First-principles data

Within PBE, a neutral chlorine vacancy in FePCl [No. 31] (24 atoms/cell) (remark: doubtful: the moment doesn't fit the electron count, so bands are partly filled on this k-mesh) is found to have a net spin moment of the cell of 0.857 μB and a largest spin moment on one atom of 0.403 μB.